Computed values

Calculations on a vacancy of Si in 4H-SiC (P63mc) (4H polytype, charge -2, spin 1, on the quasi-cubic site of Si, about Cs symmetry, nucleus: C with 4 Si at 1.88 to 1.89 Å, 3.13 Å from the atom with the most spin) with HSE (remark: not fully relaxed) yield a ¹³C isotropic hyperfine parameter a_iso of -9.78 MHz, a b(¹³C) (where A∥ = a + 2b) of -1.00 MHz, a net unpaired spin inside the atomic Voronoi polyhedron of 0.038 electrons, a net s-electron spin within the atom's projector augmented-wave sphere of -0.002 electrons and a Np↑ − Np↓ in the atom's PAW sphere of 0.026 electrons.